Compound  Space group  System  Theory  Remark  Result
Ag2Cr3TaS8  P2/m, No. 10  neutral Cr vacancy (V_Cr) (site 1 of 2), 28-atom cell, μi = μi(pure element)  SevenNet-0 (machine-learned potential)  not the ground state  defect formation enthalpy ΔHf 2.75 eV
Rb2SeBr4  I4/mmm, No. 139  substitutional I on the Br site (I_Br), 1 out of 16  AM05  doubtful: it includes the strain energy of another functional's geometry  substitutional energy 0.36 eV
(101) BaZnSe2 surface  P42/m, No. 84  12.8 Å thick film  HSE03+SOC  -  calculated minimum direct band gap 2.731 eV
Ta2PdC  R-3m, No. 166  neutral C vacancy (V_C), 28-atom cell, μi = μi(pure element)  GGA-PBEsol  -  defect formation enthalpy ΔHf 2.38 eV
MoRu6  C2/m, No. 12  -  GGA-PBEsol  -  atomic volume 13.7 Å3/atom
ordered Mg0.25Cd0.75Se0.75Te0.25  P3m1, No. 156  -  MACE-MPA-0 (machine-learned potential)  -  bulk modulus B 38 GPa
Pd7CuAs2  I4/mmm, No. 139  -  PET-OMAD-S (machine-learned potential)  -  heat of formation -0.26 eV/atom
YPt2Ni3  P6/mmm, No. 191  neutral Y on the Pt site (Y_Pt), 36-atom simulation cell  GGA-PBEsol  -  D(E) averaged from about 0.4 eV below to about 0.4 eV above EF 0.979 states/eV per atom; spin polarisation in the vicinity of the Fermi level -10.44 %; largest atomic spin magnetic moment 0.191 μB
AgCoF4  Cmmm  Ir substituting for Co, 1 in 4  PBEsol+DMFT  not the ground state; doubtful: the run may have ended in a false, metastable or unconverged electronic or spin state  largest local d moment surviving at long times in the paramagnet 2.878 μB; largest equal-time local magnetic moment of any d shell 2.899 μB
AuAlS2  C2/c  -  rev-vdW-DF2  doubtful: it includes the strain energy of another functional's geometry  heat of formation -0.82 eV/atom
MgPtO3  R3c, No. 161  -  GGA-PBEsol  -  min. optical phonon freq. at Γ (imag. as negative) 193.9 cm-1
Fe6PdNi5  Cmmm  (010) surface, 15.9 Å film  HSE12s  doubtful: it includes the strain energy of another functional's geometry  surface energy γ 1.10 J m⁻²